{"formula": "SnTaTi2", "sg": "#123", "xc": "r2SCAN", "bulk modulus [GPa]": 139}
{"formula": "PdIrYGe2", "sg": "#119", "xc": "r2SCAN", "volume [Å³ per atom]": 17.8}
{"formula": "PtNiFeMo", "sg": "#119", "xc": "r2SCAN", "net moment [μB per atom]": 0.61}
{"formula": "ScHfZnIn", "sg": "P4mm", "xc": "r2SCAN", "unscreened plasma energy of free electrons [eV]": 3.03, "least unscreened plasma energy over polarisations [eV]": 2.36, "lowest plasmon [eV]": 13.85, "sunlight absorbed by an opaque piece [%]": 44, "daylight through a 10 nm film [%]": 26, "width of hyperbolic range [eV]": 0.00}
{"formula": "Ru3PaBa4O12", "sg": "#8", "xc": "r2SCAN", "volume [Å³ per atom]": 14.7}
{"formula": "C17H12N2O", "sg": "P-1", "xc": "r2SCAN+rVV10", "hole mass (at 10° from c) [m_e]": 1.8, "hole mass (at 8° from a) [m_e]": 2.6}
{"formula": "BaRhSn", "sg": "P4/nmm", "xc": "r2SCAN", "colour CIELAB (L*)": 71, "colour CIELAB (a*)": 6, "colour CIELAB (b*)": -3, "colour CIELAB (C*)": 7}
{"formula": "La3PO3", "sg": "#12", "xc": "r2SCAN", "mean Bader charge (La) [e]": 1.98, "mean Bader charge (P) [e]": -1.79, "mean Bader charge (O) [e]": -1.38}
{"formula": "TlCu(SO4)(OH)", "sg": "P21/m", "xc": "r2SCAN+rVV10", "electron density of states mass [m_e]": 11, "effective density of conduction states at 300 K [per cm³]": 9.6e+20, "distance to the next conduction band of its spin [eV]": 0.12, "hole mass within layers [m_e]": 42, "hole density of states mass [m_e]": 20, "effective density of valence states at 300 K [per cm³]": 2.3e+21}
{"formula": "BiSrO2Cl", "sg": "#63", "xc": "r2SCAN", "mean electron mass [electron masses]": 0.72}
{"formula": "C17H15BrO", "sg": "#5", "xc": "r2SCAN+rVV10", "elastic constant (C46) [GPa]": -1.4}
{"formula": "Y2AlGe3", "sg": "Pnma", "xc": "r2SCAN", "electrons per atom (filled shells, Ge 4p)": 2.9, "band centre from the Fermi level (filled shells, Ge 4p) [eV]": -3.16}
{"formula": "AlMn8Zr3", "sg": "#156", "xc": "r2SCAN", "volume [Å³ per atom]": 15.8}
{"formula": "ZrCu2Ba2S5", "sg": "#12", "xc": "r2SCAN", "electrons per atom (filled shells, Ba 5p)": 6.0, "band centre from the valence band top (filled shells, Ba 5p) [eV]": -13.06, "electrons per atom (filled shells, Cu 3d)": 9.7, "band centre from the valence band top (filled shells, Cu 3d) [eV]": -2.24, "electrons per atom (filled shells, Zr 4d)": 2.7, "electrons per atom (filled shells, S 3p)": 5.1}
{"formula": "RuCrNb6", "sg": "#139", "xc": "r2SCAN", "mean Bader basin volume (Nb) [Å³]": 16.4, "mean Bader basin volume (Cr) [Å³]": 14.1, "mean Bader basin volume (Ru) [Å³]": 20.2}
{"formula": "VSI", "sg": "#11", "xc": "r2SCAN+rVV10", "sizes of spin moments (with spin-orbit coupling, V) [μB]": 1.81, "net spin moment (with spin-orbit coupling) [μB per formula unit]": 2.01}
{"formula": "rokühnite (FeCl2·2H2O)", "xc": "r2SCAN+U+rVV10", "gap slope with pressure [meV/GPa]": -37.5, "theoretical gap slope with log volume [eV]": 0.96, "theoretical least direct gap slope with log volume [eV]": 0.99, "log moment slope with log volume": 0.01, "hydrostatic bulk modulus [GPa]": 25.6}
{"formula": "Al5PtSc6", "sg": "#65", "xc": "r2SCAN", "plasma frequency [eV]": 2.36, "rms Fermi velocity [×10⁵ m/s]": 2.76, "resistivity times mean free path [×10⁻¹⁶ Ω m²]": 27.2, "lowest plasma frequency [eV]": 2.18, "highest plasma frequency [eV]": 2.59, "resistivity times mean free path along best axis [×10⁻¹⁶ Ω m²]": 23.5}
{"formula": "Nb7B4C4", "sg": "#71", "xc": "r2SCAN", "permittivity at 633 nm (ε1)": 5.5, "permittivity at 633 nm (ε2)": 34}
{"formula": "MoPbF5", "sg": "#15", "xc": "r2SCAN+U", "volume [Å³ per atom]": 17.7}
{"formula": "MgBi2O5", "sg": "#14", "xc": "r2SCAN", "nearest neighbours (Mg–O) [Å]": 2.00, "nearest neighbours (Bi–O) [Å]": 2.05}
{"formula": "VNaCs2Se4", "sg": "#11", "xc": "r2SCAN+rVV10 shifted to the HSE06 gap", "theoretical onset above band gap [eV]": 0.05, "onset of direct absorption at 10 per μm [eV]": 2.38, "direct absorption at 589 nm [per μm]": 0.00, "efficiency of an ideal solar cell 0.5 μm thick by direct absorption [%]": 18.6}
{"formula": "FeCdTl2F6", "sg": "#71", "xc": "r2SCAN+U", "sizes of spin moments (with spin-orbit coupling, Fe) [μB]": 3.48}
{"formula": "Ba3OSe2", "sg": "#15", "xc": "r2SCAN+rVV10", "mean Bader basin volume (Ba) [Å³]": 28.7, "mean Bader basin volume (O) [Å³]": 18.6, "mean Bader basin volume (Se) [Å³]": 45.0}